Simulation summary

With DFT-r2SCAN, we obtain for AmCrB4 (space group Cmmm) a formation energy of -0.50 eV per atom.
Calculations on triclinic NbVOF5 (space group P1) with r²SCAN+U (remark: the magnetic order is undecided) yield a magnetic moment of 0.38 μB per atom.
Calculations on Mn5AuSn2 (space group P4/mmm) with DFT-r2SCAN yield a density of 8.51 g/cm³, an energy above competing phases of 63 meV/atom, a cohesive energy of 3.37 eV/atom and a states at Fermi level of 0.44 per eV per atom.
Calculations on SnGe2Br4 (space group P-3m1) with DFT-HSE06 yield a calculated least direct gap of 0.69 eV.
With r²SCAN+rVV10, we obtain for orthorhombic TlCrCl3 (space group Pnma) a density of 5.00 g/cm³, an energy above competing phases of 18 meV/atom and a cohesive energy of 3.36 eV/atom.
With r²SCAN+rVV10, we obtain for cubic perovskite RbSnBr3 (space group Pm-3m) a density of 3.87 g/cm³, an energy above competing phases of 55 meV/atom and a cohesive energy of 3.01 eV/atom.
Calculations on EuCoIrAs2 (space group I-4m2) with DFT-r2SCAN yield a density of 9.87 g/cm³, an energy above competing phases of 60 meV/atom, a cohesive energy of 4.63 eV/atom and a states at Fermi level of 0.57 per eV per atom.
With DFT-HSE06, we obtain for monoclinic Na2FeInO4 (space group P2/m) a calculated band gap of 3.56 eV.
Calculations on hexagonal mercury (space group P6/mmm) with DFT-r2SCAN yield a formation energy of 0.00 eV per atom.
With DFT-r2SCAN, we obtain for AlB2-type yttrium diboride a formation energy of -0.63 eV per atom.
With r²SCAN+rVV10, we obtain for CsB2AsO6 (space group Ima2) a volume of 11.8 Å³ per atom.
With DFT-r2SCAN, we obtain for rhombohedral LaYAl2O6 (space group R32) a volume of 10.5 Å³ per atom.
Calculations on rhombohedral Os9Ir (space group R3m) with DFT-r2SCAN yield a shear modulus of 273 GPa and a Young's modulus of 673 GPa.
Calculations on K2NiPdF6 (space group R32) with r²SCAN+U yield a largest atomic moment of 1.71 μB, a magnetisation of 0.00 T and a lead of parallel spins over the best other order of -290 meV per magnetic atom.
Calculations on tetragonal La3Ti2N6 (space group I4/mmm) with DFT-PBE yield a volume of 14.7 Å³ per atom.
With r²SCAN+rVV10, we obtain for orthorhombic CsV2HS2 (space group Cmcm) a calculated least direct gap of 0.61 eV.